Computed values

Q: What does PBE give for WSiC2 [No. 156] (-1.2% biaxial strain in the (10-10) plane)?
A: The calculated bandgap is 0.0 eV.